Simulation summary

We ran band alignment in G0W0 (on r²SCAN's bands) on ordered SrSmGa0.75Al0.25O4 (110) [Cm, No. 8] (remark: about 0.8 eV more on a face of like energy; 4f levels left out) and found that its conduction-band discontinuity ΔEC with respect to CdTe (one-shot GW, lowest-energy surface) is 3.06 eV.